compound  space group  functional  result
LiCr15O16  Pmmm  HSE  HSE06 band gap 1.40 eV
Ca2Rh4GeSb  Pmn2_1  r²SCAN  atomic volume 18.6 Å³ per atom
GdAgGe  P-62m  r²SCAN  rigidity modulus 53 GPa; Young modulus 132 GPa
AuPH  C2/c  r²SCAN  calculated bandgap 3.37 eV